Simulation summary

1. diffusion of the interstitial O along the Σ11 (113)[1-10] symmetric tilt grain boundary in L12 Al3Sc: GGA-PBEsol (remark: not checked against measurements) segregation energy from the same defect in bulk Al3Sc (negative if bound) -1.06 eV